Formula & Space group & Functional & Remark & E$_{f}$ [eV per atom] & measured \\
\hline
In$_{2}$Al$_{2}$P$_{3}$As & R3m & rSCAN & doubtful: it includes the strain energy of another functional's geometry & -0.51 & - \\
Mg$_{3}$ZnSe$_{4}$ & I$\bar{4}$2m & PET-MAD-S 1.6+D3(BJ) (machine-learned potential) & - & -1.31 & - \\
Nb$_{8}$Ir & I4/mmm & SevenNet-l3i5 (machine-learned potential) & - & -0.13 & - \\
MgRuZn & Imma & r2SCAN meta-GGA & - & -0.13 & - \\
Mg$_{5}$STe$_{4}$ & I$\bar{4}$m2 & PBEsol+D3(BJ) & - & -0.88 & - \\
MgCd$_{2}$ZnO$_{4}$ & R3m & optB86b-vdW & doubtful: it includes the strain energy of another functional's geometry & -1.62 & - \\
Mo$_{2}$AlRh & Pmm2 & AM05 & - & -0.17 & - \\
In3PAs2 & Cmc21 & DFT-LDA & doubtful: it includes the strain energy of another functional's geometry & -0.19 & - \\
SnGeSi & P$\bar{3}$m1 & HSE06 hybrid DFT & - & 0.11 & - \\
LiBC4P4 & P-43m & GGA-PBEsol & - & 0.94 & - \\
Zr$_{2}$SiGeO$_{8}$ & I$\bar{4}$m2 & SevenNet-0 (machine-learned potential) & - & -2.81 & - \\
TaNb$_{3}$ & P2/m & HSE06 hybrid DFT & doubtful: it includes the strain energy of another functional's geometry & 0.00 & - \\
HfNbMo$_{2}$ & P4/mmm & PET-OMAD-S (machine-learned potential) & - & -0.05 & - \\
GdGaAl3 & I4mm & r2SCAN meta-GGA & - & -0.36 & - \\
LaFe$_{2}$C$_{2}$ & I4/mmm & MS1 & - & -0.05 & - \\
LaGdLu2Co4Si4 & Imm2 & r2SCAN meta-GGA & - & -0.66 & - \\
ZnCdSi$_{2}$Ge$_{2}$O$_{10}$ & C2 & MACE-MPA-0 (machine-learned potential) & - & -2.02 & - \\
sodalite-type C4A3 & - & r2SCAN meta-GGA & - & -3.28 & - \\
Ba$_{3}$SrHf$_{2}$SeS$_{7}$ & P1 & GGA-PBEsol & - & -1.84 & - \\
CaPdO3 & R-3 & GGA-PBEsol & - & -1.57 & - \\
antimony sesquioxide & Pccn & DFT-LDA & doubtful: it includes the strain energy of another functional's geometry & -1.63 & formation enthalpy = -708.6 kJ/mol (valentinite, 298.15 K) \\
LaAgPb & P6$_{3}$mc & GGA-PBEsol & - & -0.53 & - \\
Ca$_{2}$AgSi & Fm$\bar{3}$m & PET-OMAD-S (machine-learned potential) & - & -0.36 & - \\
Sc2BiSbSe4Te2 & Cm & r2SCAN+D3(BJ) & - & -1.07 & - \\
MgMo$_{2}$Pt$_{3}$ & P4/mmm & r2SCAN+SOC & - & -0.44 & - \\
cadmium orthosilicate & C2/m & r2SCAN+rVV10 & - & -1.85 & - \\
yttrium selenide fluoride & P6$_{3}$mc & DFT-LDA & - & -2.93 & - \\
CsPbSbBr$_{6}$ & P312 & PBEsol+D3(BJ) & doubtful: it includes the strain energy of another functional's geometry & -1.19 & - \\
bismuth indate & R$\bar{3}$ & r2SCAN meta-GGA & - & -1.49 & - \\
ZrVSn & P4/nmm & DFT-LDA & - & -0.33 & - \\
EuZn$_{3}$In & I4mm & HSE06 hybrid DFT & - & -0.26 & - \\
ZrAuIn & F-43m & HSE06 hybrid DFT & doubtful: it includes the strain energy of another functional's geometry & -0.57 & - \\